{"compound": "ScAlN2", "space_group": "P-4m2, No. 115", "system": "biaxially strained by +2% in the (001) plane, cell otherwise fixed", "method": "LC-ωPBE", "theoretical band gap [eV]": 8.51}
{"compound": "PbSnSSe", "space_group": "C2/m, No. 12", "method": "r2SCAN meta-GGA", "remark": "doubtful: the gap is so narrow that the bands may be crossed or inverted", "theoretical band gap [eV]": 0.10}
{"compound": "Ba2SnGe", "space_group": "Amm2, No. 38", "system": "biaxially strained by +2.25% in the (001) plane, cell otherwise fixed", "method": "DFT (PBEsol)", "theoretical band gap [eV]": 0.00}
{"compound": "Sr2SBr2", "space_group": "C2/m, No. 12", "method": "HSE06+D3", "theoretical band gap [eV]": 4.69}
{"compound": "Ti2NbIn", "space_group": "Fm-3m, No. 225", "method": "r2SCAN meta-GGA", "theoretical band gap [eV]": 0.00}
{"compound": "Sn3Pb2Si3", "space_group": "P3m1, No. 156", "system": "lattice fixed to that of Sn3Ge2Si3", "method": "AM05", "theoretical band gap [eV]": 0.00}
{"compound": "Rb2CdHgSb2", "space_group": "P-6m2, No. 187", "method": "HSE03", "theoretical band gap [eV]": 0.00}
{"compound": "In2Al2SbAs3", "space_group": "P-4m2, No. 115", "system": "-1.5% axial strain in the [001] direction", "method": "SCAN0", "theoretical band gap [eV]": 1.96}
{"compound": "NaInSiF6", "space_group": "P312, No. 149", "method": "rSCAN", "theoretical band gap [eV]": 4.56}
{"compound": "TiV3Ru4", "space_group": "P4/mmm, No. 123", "method": "HSEsol", "theoretical band gap [eV]": 0.00}
{"compound": "KCaI2Br", "space_group": "P1", "method": "HSE06 hybrid DFT", "theoretical band gap [eV]": 5.13}
{"compound": "Au4Sn3GeAs4", "space_group": "P1, No. 1", "method": "DFT (PBEsol)", "theoretical band gap [eV]": 0.00}
{"compound": "Pt3Au2Cu", "space_group": "P-3m1", "method": "HSEsol", "theoretical band gap [eV]": 0.00}
{"compound": "Pt3Ni2Au", "space_group": "P4/mmm", "system": "at 2.5 GPa", "method": "HISS", "theoretical band gap [eV]": 0.00}
{"compound": "L12 Ni3Ge", "space_group": "Pm-3m", "system": "-4.5% biaxial strain in the (111) plane, other dimensions held", "method": "HSE06 hybrid DFT", "theoretical band gap [eV]": 0.00}
{"compound": "M'-gadolinium tantalate", "system": "shear strain of +4.5% between the [010] and [100] directions", "method": "M06-SX", "theoretical band gap [eV]": 6.23}